[GAM] CuFe2Ni3 (P4/mmm): net magnetic moment = 1.21 μB per atom
[HSEsol] DyAl (Pm-3m), (110) surface, 5.0 Å film (remark: doubtful: the cells may be in different spin or electronic states, so their differences needn't come from the stated change): net magnetic moment = 2.58 μB per atom
[PBEsol] Al6FeGa2 (P-62m), (10-10) surface plane, 6.1 Å thick: net magnetic moment = 0.12 μB per atom
[r2SCAN] Ge6Mn6Y (P6/mmm), (10-11) surface plane, 3.9 Å thick: net magnetic moment = 1.61 μB per atom
[HISS] TiMn2Ga5 (I4/mmm), (100) surface, 3.8 Å film: net magnetic moment = 1.16 μB per atom
[HSEsol] CuGaMn (P-6m2): net magnetic moment = 1.27 μB per atom
[BEEF-vdW] CCr3Ga (Cmcm): net magnetic moment = 0.00 μB per atom
[PBEsol] CoMn2V (Fm-3m), (110) surface plane, 6.0 Å thick (remark: doubtful): net magnetic moment = 1.17 μB per atom
[WC] Ba2CoVO6 (Fm-3m) (remark: doubtful: the run may have ended in a false, metastable or unconverged electronic or spin state): net magnetic moment = 0.30 μB per atom
[r2SCAN] cobalt monoxide (P6_3mc), (10-10) surface plane, 7.0 Å thick (remark: not the ground state): net magnetic moment = 1.40 μB per atom
[HSE06] WVO4 (Pbcn), (010) surface, 16.6 Å film (remark: not the ground state; doubtful: the cells may be in different spin or electronic states, so their differences needn't come from the stated change): net magnetic moment = 0.39 μB per atom
[PBEsol] IrIn2O6 (P42/mnm), (001) surface, 19.7 Å film: net magnetic moment = 0.03 μB per atom
[r2SCAN] Mn3Ni (P6_3/mmc), (0001) surface plane, 5.9 Å thick: net magnetic moment = 3.00 μB per atom
[WC] FeAl2Cd4 (C2/m): net magnetic moment = 0.19 μB per atom
[HSE12s] Mn2Sn3O8 (C2/m), (100) surface, 10.0 Å film: net magnetic moment = 0.77 μB per atom
[LDA] CoCu2Zr (I4/mmm), (100) surface plane, 5.4 Å thick: net magnetic moment = 0.14 μB per atom
[r2SCAN] Co5Fe, (010) film, ≈10 Å thick, Co → Pt substitution at the outermost Co sites: net magnetic moment = 1.51 μB per atom
[PBEsol] Sm6O6TeS2 (P-31m): net magnetic moment = 2.00 μB per atom
[r2SCAN] Mn3Ru2CoAs3 (Amm2), (010) surface, 11.0 Å film: net magnetic moment = 1.51 μB per atom
[r2SCAN] CoIr2Ni (P4/mmm): net magnetic moment = 0.97 μB per atom
[r2SCAN+D3(BJ)] AlO3V (P2_1/m) (remark: not the ground state): net magnetic moment = 0.40 μB per atom
[HSE06] Ni5Pd2Pt2 (C2/m), (100) surface plane, 10.4 Å thick: net magnetic moment = 0.71 μB per atom
[HSE12s] Gd2CoAl4Ge2 (I4/mmm), (001) surface, 9.7 Å film: net magnetic moment = 1.64 μB per atom
[PBEsol] Co2NiPd (I-4m2), (100) surface plane, 3.6 Å thick: net magnetic moment = 1.20 μB per atom